orthorhombic ordered K0.5Na0.5AuSe (Amm2, #38)
functional: r²SCAN
lowest zone-center optical phonon frequency (negative if imaginary): 21.97 cm⁻¹
mean high-frequency relative permittivity: 5.000
directionally averaged long-wavelength refractive index: 2.236

TiNi3 (Pm-3m), on the lattice of TiRh3
functional: PET-OMat-S (machine-learned potential)
lowest zone-center optical phonon frequency (negative if imaginary): 117.2 cm⁻¹

trigonal HfZrNbTe6 (P3m1, #156), +0.8% (0001) biaxial strain
functional: r²SCAN+rVV10
lowest zone-center optical phonon frequency (negative if imaginary): 19.72 cm⁻¹

monoclinic RhTeS2 (C2/m, #12), +0.8% (001) biaxial strain
functional: GGA-PBEsol
lowest zone-center optical phonon frequency (negative if imaginary): 61.72 cm⁻¹

Hf4ZnAlO2 (P-6m2)
functional: GGA-PBEsol
remark: doubtful: it relaxed to a cell whose proportions differ from the given one's by over 8%
lowest zone-center optical phonon frequency (negative if imaginary): 46.49 cm⁻¹

tetragonal Li2MgPbSe4 (I-4, #82)
functional: GGA-PBEsol
lowest zone-center optical phonon frequency (negative if imaginary): 53.34 cm⁻¹

MgGd3O (Pm-3m)
functional: r²SCAN
remark: not the ground state
lowest zone-center optical phonon frequency (negative if imaginary): 88.84 cm⁻¹

orthorhombic ordered Mg0.2Zn0.8Se0.2Te0.8 (Imm2, #44), uniaxial [001] strain of -1.2%
functional: GGA-PBEsol
lowest zone-center optical phonon frequency (negative if imaginary): 35.62 cm⁻¹

rhombohedral InSb3SeTe5 (R3m, #160)
functional: r²SCAN+D3(BJ)
lowest zone-center optical phonon frequency (negative if imaginary): 15.87 cm⁻¹

rhombohedral ordered Zn0.2Cd0.8S0.4Se0.6 (R3m, #160)
functional: PET-OMAD-S (machine-learned potential)
lowest zone-center optical phonon frequency (negative if imaginary): 25.13 cm⁻¹

Ca3MgCu2 (P4/mmm), +0.5% biaxial strain in the (100) plane
functional: r²SCAN
lowest zone-center optical phonon frequency (negative if imaginary): 69.40 cm⁻¹

tetragonal TiAg2 (P4/nmm, #129)
functional: HSE
lowest zone-center optical phonon frequency (negative if imaginary): 57.49 cm⁻¹

rhombohedral Na2MoBr6 (R-3, #148), -4.5% uniaxial deformation along [11-20], cell otherwise fixed
functional: r²SCAN+rVV10
lowest zone-center optical phonon frequency (negative if imaginary): 31.98 cm⁻¹

tetragonal Sr2Mn2OTe2F2 (I4/mmm, #139)
functional: HSE
lowest zone-center optical phonon frequency (negative if imaginary): 71.71 cm⁻¹

trigonal GaAl3N3As (P3m1, #156)
functional: HSE
lowest zone-center optical phonon frequency (negative if imaginary): 64.96 cm⁻¹

InSiS3 (P-31m), -0.5% biaxial strain in the (0001) plane
functional: DFT-LDA
lowest zone-center optical phonon frequency (negative if imaginary): 51.77 cm⁻¹